Task: estimate the r2SCAN ΔSCF on r2SCAN+rVV10 geometries result for a Cl atom (bonded to Si of the surface; one of 3 alike) of reacted NbCl5 (split into Cl2Nb (on Si) and 3 × Cl (on Si)) on unpassivated silicon (100) in the p(2×2) tilted-dimer structure (coverage 0.85 per nm²) (remark: its lab check passed, but had no case like this; other products may be lower).
Answer: Cl 2p3/2 core ionization energy (relative to the vacuum level of the surface with no adsorbate, calibrated using one experimental peak) 203.91 eV

Q: What does r2SCAN ΔSCF on r2SCAN+rVV10 geometries give for a Cl atom (bonded to B, and to Ru of the surface; one of 3 alike) of intact adsorbed BCl3 on pristine ruthenium (0001) substrate (coverage 0.99 per nm²) (remark: its lab check passed, but had no case like this; at best metastable, as a reacted form is lower)?
A: The EB(Cl 2p3/2) (EF = 0, calibrated to one experimental line) is 199.29 eV.

Q: What does HSE06 ΔSCF on r2SCAN+rVV10 geometries give for a Cl atom (bonded to Al; one of 3 alike) of intact adsorbed AlCl3 on α-cristobalite SiO₂(101) slab terminated by 2.4 Me3SiO and 2.4 OH groups per nm² of surface (coverage 0.61 per nm²) (remark: its lab check passed, but had no case like this; one of several forms of this termination)?
A: The Cl 2p3/2 core ionization energy (relative to the vacuum level of the surface with no adsorbate, calibrated using one experimental peak) is 204.13 eV.

Task: estimate the PBEsol ΔSCF on r2SCAN+rVV10 geometries result for a Cl atom (bonded to Si of the surface) of reacted ClF3 (split into Cl (on Si) and 3 × F (on Si)) on bare NiSi (010) substrate (Pnma axes, b < a, c) (coverage 0.89 per nm²) (remark: its lab check passed, but had no case like this; the thin slab distorts; the surface is metastable, as it has a lower form; other products may be lower).
Answer: EB(Cl 2p3/2) (EF = 0, calibrated to one experimental line) 198.42 eV

Task: estimate the r2SCAN ΔSCF on r2SCAN+rVV10 geometries result for a Cl atom (in C3H7Cl2Si; bonded to Si; one of 2 alike) of reacted Si(nPr)Cl3 (split into C3H7Cl2Si (on O) and Cl (with no bond to the surface)) on a-Al₂O₃ functionalized with OH at 7.2 groups/nm² (coverage 0.90 per nm²) (remark: its lab check passed, but had no case like this; one small patch, and a learned potential made the glass; the surface is metastable, as it has a lower form; other products may be lower).
Answer: Cl 2p3/2 core ionization energy (relative to the vacuum level of the surface with no adsorbate, calibrated using one experimental peak) 205.30 eV

Q: What does r2SCAN ΔSCF on r2SCAN+rVV10 geometries give for a Cl atom (bonded to O of the surface) of reacted Cl2 (split into Cl (on O) and Cl (on Hf)) on bare monoclinic-phase HfO₂ (1̄11) substrate (coverage 0.76 per nm²) (remark: its lab check passed, but had no case like this; other products may be lower; less sure, as electrons probably drifted into a level that the hole pulls down)?
A: The Cl 2p3/2 core ionization energy (relative to the vacuum level of the surface with no adsorbate, calibrated using one experimental peak) is 205.90 eV.

Q: What does r2SCAN ΔSCF on r2SCAN+rVV10 geometries give for a Cl atom (bonded to Mo; Cl-Mo 2.26 Å) of intact adsorbed MoCl5 on Mo(110), with half a layer of O in threefold hollows (2×1) (coverage 0.89 per nm²) (remark: its lab check passed, but had no case like this; partly dissociated, with a bond stretched by over 18%; at best metastable, as a reacted form is lower; a charge-transfer final state, so the main line may lie higher)?
A: The EB(Cl 2p3/2) (EF = 0, calibrated to one experimental line) is 197.98 eV.